Simulation summary

* Cl atom elimination from HfH3Cl upon gas-phase electron capture to leave the HfH3⁻ anion: PBE0-D3(BJ)//ωB97X-D3(BJ) (remark: not checked against measurements; a ground state's spin is unsure) minimum energy thermochemically required for the reaction at 0 K 5.03 eV
* gas-phase dissociative electron attachment e⁻ + i-C3F7OCH3 → i-C3F7⁻ + OCH3, parent molecule: heptafluoroisopropyl methyl ether: B2GP-PLYP-D3(BJ)//ωB97X-D3(BJ) (remark: not checked against measurements) minimum energy thermochemically required for the reaction at 0 K 1.35 eV
* C2F5⁺ + F + 2e⁻ channel in electron ionization of gaseous C2F6, parent molecule: hexafluoroethane: CCSD(T)//ωB97X-D3(BJ) minimum energy thermochemically required for the reaction at 0 K 14.63 eV
* gas-phase ion-pair dissociation e⁻ + MoH6 → MoH5⁺ (rearranged) + H⁻ + e⁻: PBE0-D3(BJ)//ωB97X-D3(BJ) (remark: not checked against measurements) minimum energy thermochemically required for the reaction at 0 K 9.35 eV
* gas-phase ion-pair formation e⁻ + GeMe(OH)2 → Ge(OH)2⁺ + CH3⁻ + e⁻: B2GP-PLYP-D3(BJ)//ωB97X-D3(BJ) (remark: not checked against measurements) minimum energy thermochemically required for the reaction at 0 K 10.69 eV
* gas-phase dissociative ionization e⁻ + Ga(EtCp)Me2 → Ga(EtCp)Me + CH3⁺ + 2 e⁻: B2GP-PLYP-D3(BJ)//ωB97X-D3(BJ) (remark: not checked against measurements) minimum energy thermochemically required for the reaction at 0 K 12.89 eV
* the gas-phase ion-pair formation e⁻ + ReO2(NH2) → ReO2⁻ + NH2⁺ + e⁻: ωB97M-V//ωB97X-D3(BJ) (remark: not checked against measurements) minimum energy thermochemically required for the reaction at 0 K 13.22 eV
* the gas-phase dissociative ionization e⁻ + CrOCl2 → CrOCl + Cl⁺ + 2 e⁻: PBE0-D3(BJ)//ωB97X-D3(BJ) (remark: not checked against measurements) minimum energy thermochemically required for the reaction at 0 K 16.55 eV
* neutral loss of NH2 on electron ionization of gaseous BCl(NH2) (products: BCl⁺ + NH2 + 2 e⁻): ωB97M-V//ωB97X-D3(BJ) (remark: not checked against measurements) minimum energy thermochemically required for the reaction at 0 K 13.92 eV
* the gas-phase dissociative ionization e⁻ + TeCl(SH) → TeCl + SH⁺ + 2 e⁻: CCSD(T)//ωB97X-D3(BJ) (remark: not checked against measurements) minimum energy thermochemically required for the reaction at 0 K 12.53 eV
* dissociative electron capture by gaseous CCl3O to give COCl2 + Cl⁻, parent molecule: trichloromethoxy radical: CCSD(T)//ωB97X-D3(BJ) (remark: not checked against measurements) minimum energy thermochemically required for the reaction at 0 K -4.27 eV
* the gas-phase dissociative ionization e⁻ + HfI2 → HfI⁺ + I + 2 e⁻: PBE0-D3(BJ)//ωB97X-D3(BJ) (remark: not checked against measurements; includes a large, rough spin-orbit shift) minimum energy thermochemically required for the reaction at 0 K 10.60 eV
* the gas-phase dissociative ionization e⁻ + ReOF2 → ReOF + F⁺ + 2 e⁻: PBE0-D3(BJ)//ωB97X-D3(BJ) (remark: not checked against measurements) minimum energy thermochemically required for the reaction at 0 K 22.82 eV
* IrCl⁺ + Cl + 2e⁻ channel in electron ionization of gaseous IrCl2: r²SCAN-D4//ωB97X-D3(BJ) (remark: not checked against measurements) minimum energy thermochemically required for the reaction at 0 K 13.23 eV
* the gas-phase dissociative electron attachment e⁻ + WO2I → WOI⁻ + O: CCSD(T)//ωB97X-D3(BJ) (remark: not checked against measurements; some of this molecule's thresholds have a large triples correction; a ground state's spin is unsure) minimum energy thermochemically required for the reaction at 0 K 5.18 eV
* dipolar dissociation (DD) of an isolated CF3CH2CHF2 molecule by electron impact to give CF3⁻ and isomerized CHF2CH2⁺, parent molecule: 1,1,1,3,3-pentafluoropropane: PBE0-D3(BJ)//ωB97X-D3(BJ) (remark: not checked against measurements) minimum energy thermochemically required for the reaction at 0 K 10.11 eV